Simulation summary

1T-PtSe2, point defect Sb_Pt, substitution level 1/9 | r²SCAN+D3(BJ) | cell parameter a: 3.729 Å | c: 5.421 Å | average distance from the dopant site to its 6 nearest neighbors: 2.680 Å | relative change in volume per atom: 3.527 %
Sn3Sb2As (I4/mmm) | DFT-PBEsol | B_0: 63 GPa
TaTi3Si2Ge2 (Pmm2) | vdW-DF-cx | density of states within about 0.4 eV of the Fermi energy: 0.572 states/eV per atom
Pb6SnSe2Te5 (I4mm), point defect As_Te (site 1 of 5), 10% As doping | DFT-r2SCAN (remark: doubtful) | M_tot per cell: 0.456 μB | highest spin magnetic moment among all atomic sites: 0.259 μB
Ba2PtCuSb2 (P-6m2) | DFT-r2SCAN | cell parameter a: 4.566 Å | c: 9.854 Å
CoCu (R3m), point defect Ni_Co (site 1 of 4), 25% Ni doping | r²SCAN+rVV10 | density of states within about 0.4 eV of the Fermi energy: 0.632 states/eV per atom | spin polarisation in the vicinity of the Fermi level: -55.57 % | M_tot per cell: 6.164 μB | highest spin magnetic moment among all atomic sites: 1.980 μB
La5AuSn2 (Pbam) | DFT-r2SCAN | E_f: -0.79 eV atom⁻¹
Nb2Ir9Rh (P4/mmm), Au substituting for Ir (site 2 of 4), 11.1% Au | DFT-r2SCAN | density of states within about 0.4 eV of the Fermi energy: 0.811 states/eV per atom
MgSe2 (R-3m), neutral point defect V_Mg, 24-atom supercell, Se-rich conditions | DFT-PBEsol (remark: doubtful: the cell's symmetry or starting geometry may have kept it from a lower structure) | ΔE_f: 1.19 eV
Zr2MoCu (Fm-3m), neutral point defect H_i, 32-atom supercell, referenced to the pure elements | DFT-PBEsol | ΔE_f: -0.36 eV
MnGaGe (P4/nmm), point defect Re_Mn, substitution level 1/8 | AM05 | density of states within about 0.4 eV of the Fermi energy: 0.571 states/eV per atom | spin polarisation in the vicinity of the Fermi level: -16.27 % | M_tot per cell: 16.2 μB | highest spin magnetic moment among all atomic sites: 2.371 μB
LaYAgCu (F-43m) | DFT-PBEsol | B_0: 67 GPa